First-principles data

crystal & space group & system & functional & remark & result \\
\hline
Ta(CH$_3$O)N(a) → Ta(CH$_3$O)(a) + N(a) step on an ε-TaN(10$\bar{1}$1) slab terminated by N & - & - & harmonic transition-state theory on r2SCAN+rVV10//rev-vdW-DF2 & the same calculation in rev-vdW-DF2 missed its lab check on barriers; the saddle has no imaginary mode on a rigid slab & decadic logarithm of the forward rate coefficient in s⁻¹ at 200 °C -2.4; decadic logarithm of the forward rate coefficient in s⁻¹ at 300 °C 0.3; decadic logarithm of the forward rate coefficient in s⁻¹ at 400 °C 2.2; log10 of the reverse rate coefficient in s⁻¹ per surface site at 300 °C, for unit coverages of the reacting species 8.7 \\
a free-standing (100) film of 8 cation layers cut from tetragonal (P42/nmc) HfO2 & - & indexed on a 3.6 × 3.6 × 5.2 Å cell, with 3 × (O replaced by 2 F) on each face per 37 Å² cell & r2SCAN on r2SCAN+rVV10 geometries & not checked against measurements; it may have no barrier to the lower form; rough, as the bare film leaves this phase; only metastable & reaction energy relative to the bare film per O replaced by 2 F, consuming HF and releasing H$_2$O (negative if favorable) -1.753 eV \\
substrate-free ZrO$_2$ film with a thickness of 6 cation layers, cut parallel to the (001) plane of the polar Pca21 crystal & - & polar c axis, 27 Å² surface cell with 4 H$_2$O adsorbed per face and 1 H⁺ moved from the P+ face to the P− face & LDA on r2SCAN+rVV10 geometries & not checked against measurements; some molecules are loosely bound and turn easily; sensitive to the arrangement of H & E$_{vac}$ at the face with positive polarisation charge referenced to E$_{vac}$ at the face with negative polarisation charge -0.24 eV \\
B_Si in C54-TiSi$_2$(131) (Si/Ti termination, site depth 4.6 Å) & - & lattice constants ordered a < b < c & BEEF-vdW on rescaled rev-vdW-DF2 geometries & the same calculation in rev-vdW-DF2 missed its lab check on pure metals & ΔE for host + BH$_3$(g) → host with B in place of one Si + 3/2 H$_2$(g) + Si(s) 0.78 eV \\
amorphous In-Ga-Zn-O (In:Ga:Zn = 2:2:1) & - & O atom (bonded to 3 In and 1 Ga; 2.24 Å from the defect) at interstitial H (charge +1; as a hydroxyl; nearest metals Ga at 2.4 Å, Zn at 2.6 Å, In at 2.7 Å, Ga at 2.8 Å and In at 2.9 Å) & HSE06 on r2SCAN geometries & such values missed their lab check; a learned potential made the glass & ¹⁷O quadrupole coupling constant (C_Q) -2.93 MHz \\
MoCp adsorbed on Mo(110) precovered with 10.7 O per nm² & - & simulation cell of 1.12 nm² in the surface plane & rev-vdW-DF2 & this method missed its lab check on clean surfaces; the layer has a lower arrangement that the search missed & formation energy referenced to solid Mo and gas-phase CH$_4$ and H$_2$ 4.83 eV \\
Ni$_3$Sn & P6$_3$/mmc & (11$\bar{2}$0) single crystal, in-plane transport perpendicular to [0001], fully diffuse surface scattering (p = 0) & r2SCAN + a Boltzmann size-effect model & not checked against measurements; its bulk resistivity comes from a calculation that missed its lab check & film resistivity ρ at t = 5 nm, T = 295 K 37.4 μΩ-cm; film resistivity ρ at t = 10 nm, T = 295 K 27.2 μΩ-cm; film resistivity ρ at t = 20 nm, T = 295 K 21.9 μΩ-cm \\
substrate-free Hf$_{0.5}$Zr$_{0.5}$O$_2$ film with a thickness of 5 cation layers, cut parallel to the (111) plane of the polar Pca21 crystal & - & polarization along the c axis, alternating Hf/Zr layers, bare surfaces & PBEsol on r2SCAN+rVV10 geometries & not checked against measurements; includes the effect of the field from its faces' net charge & slab energy in excess of the bulk crystal divided by the total area of both surfaces 1.350 J m-2; energy difference E − E$_m$ (m: bulk monoclinic P21/c phase) 437.7 meV per cation \\
the gas-phase dissociation RhFCl → RhF + Cl & - & - & ωB97M-V//ωB97X-D3(BJ) & not checked against measurements & bond cleavage energy at 0 K 3.42 eV \\
an O vacancy near the interface of Al2O3 on 4H-SiC(0001) & - & 5.9 Å into the amorphous Al2O3 from interface 1, the Si face, (0001), of 4H-SiC against Al2O3, at a site bonded to 3 Al & HSE06 & one site in one model; includes a wider rearrangement of the stack; not converged with the cell's size; a lower structure may be missing; this method missed its lab check & Fermi level above the 4H-SiC VBM at which charge states +2 and 0 have equal formation energy 1.74 eV; thermodynamic charge-transition level ε(+2/0) below the conduction-band minimum of 4H-SiC 1.39 eV; (+2/0) charge transition level above the VBM of amorphous Al$_2$O$_3$ 3.89 eV; separation between the amorphous Al$_2$O$_3$ conduction-band edge and the +2/0 trap level, E$_C$ − E$_t$ 1.54 eV \\
amorphous form of Ga$_2$O$_3$ & - & O atom (bonded to 4 Ga; 3.41 Å from the defect) at an O vacancy (charge +2; the missing O was bonded to 3 Ga; nearest metals Ga at 1.7 Å, Ga at 2.0 Å, Ga at 2.0 Å, Ga at 3.0 Å and Ga at 3.5 Å) & HSE06 on r2SCAN geometries & such values missed their lab check; a learned potential made the glass; includes a lasting rearrangement of the glass & ¹⁷O quadrupole coupling constant (C_Q) -1.80 MHz \\
amorphous Al$_2$O$_3$ with 7.2×10¹⁴ OH/cm² & - & reaction O-H* + MoOCl4 → O-MoOCl3* + HCl at a full inhibitor layer of aniline (bound by aniline + OH* → C6H6N* + H2O; 4.5 per nm²), less one molecule per cell,, cell footprint 1.11 nm², gas pressure set to 10 Pa & transition-state theory on rev-vdW-DF2//r2SCAN+rVV10 & not checked against measurements; from a constrained structure, not a true saddle; one patch of a glass that a learned potential made; the slab has a lower form; the true top may be higher; with estimated vibrations & log10 of the net rate per site in s⁻¹ at 250 °C, for this reaction in the absence of competing ones -9.1; log10 of the net rate per site in s⁻¹ at 400 °C, for this reaction in the absence of competing ones -7.2; log10 of the net rate per site in s⁻¹ at 550 °C, for this reaction in the absence of competing ones -5.9 \\
C adlayer on the Al-terminated Al$_3$Ti(110) surface & - & simulation cell of 1.4 nm² in the surface plane & RPBE//rev-vdW-DF2 & not checked against measurements; the surface itself rearranges; lies above a mixture of thinner and denser layers in rev-vdW-DF2; may be far too high, as forms that rebuild the surface were set aside & adlayer formation energy per adsorbate at 8.6/nm², with gaseous CH$_4$ and H$_2$ as reference states 2.21 eV \\
aqueous cleavage of the Si-H bond of Si-H at a corner of a ten-atom cage cut from silicon and capped with H, as on a (111) face (a cluster model of silicon) by HF2⁻ & - & 1 M etchant, 3 more waters treated explicitly, associative channel & LC-ωPBE-D3(BJ)/SMD//B3LYP-D4 & this method missed its lab check & relative Gibbs energy of the pre-reactive complex (25 °C, separated reactants as zero) 29.9 kJ/mol; ΔG(separated reactants → TS1) for Si-F formation with 2 H transfers at 25 °C 80.8 kJ/mol; Gibbs free energy change for forming the intermediate adduct from the separated reactants at 25 °C 75.7 kJ/mol; free energy of the second transition state (Si–H bond breaking and hydrogen transfer) with respect to the isolated reactants at 25 °C 135.5 kJ/mol; Gibbs free energy of the product complex relative to the separated reactants at 25 °C 5.5 kJ/mol \\
gas-phase dissociation GaMe(AsH3)⁺ → Ga(AsH3) + CH3⁺ & - & - & ωB97M-V//ωB97X-D3(BJ) & not checked against measurements & energy change on dissociation at 0 K 5.30 eV \\
Ta & Im$\bar{3}$m & freestanding 1.82-nm-thick (100)-oriented thin film, 11-monolayer film, J ∥ [001], 300 K & r²SCAN & not checked against measurements & ballistic conductance per unit width at E − E$_F$ = -0.2 eV 34.1 G₀/nm; ballistic conductance per unit width at E − E$_F$ = -0.1 eV 32.6 G₀/nm; ballistic conductance per unit width at E − E$_F$ = +0.1 eV 24.7 G₀/nm; ballistic conductance per unit width at E − E$_F$ = +0.2 eV 22.5 G₀/nm \\
N vacancy close to the Si(111)/Si$_3$N$_4$ interface & - & interface 2, depth 3.6 Å into a-Si$_3$N$_4$, 3 silicon neighbors & HSE06 & one site in one model; a metastable level; the glass itself may hold the carrier; the carrier is trapped on other atoms nearby; not converged with the cell's size; this method missed its lab check; includes rebonding & mass-weighted atomic displacement on charge capture or emission, ΔQ (0/-1) 7.1 amu^½ Å \\
GaF3(01-12) at its fivefold site & - & ligand transfer F* + TiCl4 → Cl* + TiFCl3, which hands Cl to a top Ga atom (originally bonded to 5 F), 2.01 nm² cell & r2SCAN+rVV10 & not checked against measurements; the ligand ends on another atom & overall reaction energy, separated reactants to separated products -0.42 eV; ΔE$_{des}$ of the gaseous product 0.58 eV \\
diamond cubic Si & Fd$\bar{3}$m & substitutional Mg dopant (MgSi), charge +1, Td symmetry, atom: the defect's Mg, with 4 Si as neighbours & r²SCAN & - & Einstein frequency along the stiffest axis (all other atoms fixed) 250 1/cm; Einstein wavenumber along the intermediate principal axis (all other atoms fixed) 250 1/cm; single-atom vibrational frequency in the softest direction with all other atoms frozen 237 1/cm; Einstein frequency along the stiffest axis (all other atoms fixed, 64-site supercell, single k-point) 253 1/cm \\
SnO$_2$ (P42/mnm) doped on the O site at an atomic ratio S/(S+O) of 3.12% (1.7×10²¹ cm⁻³) & - & periodic array of neutral dopants, at the undoped r2SCAN lattice, site symmetry m, no spin-orbit coupling & HSE06 on r2SCAN geometries & not checked against measurements & calculated host bandgap before doping 2.827 eV \\
CaSi$_2$ & R$\bar{3}$m & Si vacancy (VSi) & r²SCAN & not checked against measurements; a lower path may exist & migration volume along c 0.5 Å^3; unstable-mode frequency (magnitude) at the saddle point for diffusion along [001] 6.9 THz \\
otherwise H-terminated Ge(110) & - & reaction B2H6(g) → BH3* + BH3(g) (dissociative adsorption) at two bonded surface atoms (bare Ge and bare Ge), 1.36 nm² slab cell & r2SCAN+rVV10 & this method missed its lab check on barriers; the products lie above the transition state; the saddle covers only part of the step & forward reaction barrier from the adsorbed state 0.45 eV; transition state energy with respect to the isolated reactants 0.16 eV; energetic span δE, max(E$_j$ − E$_i$) with state j after state i, desorption included 1.33 eV \\
third TS of the aqueous GaCl$_2$(H$_2$O)-SbH$_2$ + HBr reaction (Ga-Sb bond-breaking pathway, cluster model of GaSb) & - & 3 further explicit waters, etchant at 1 mol/L, its parts already together, a path on which the metal first binds the new group; at this point: Ga-Sb breaks & B3LYP-D4/C-PCM & - & Ga(central)–Sb(leaving) bond length 2.963 angstrom; absolute value of the imaginary frequency 59 1/cm \\
AlN in the NaCl (B1) structure containing 16.7% magnesium and 8.33% vanadium on the metal sites & - & fully relaxed Al$_{36}$Mg$_8$V$_4$N$_{48}$ supercell, one special quasi-random structure & LDA & not checked against measurements & a 4.064 angstrom \\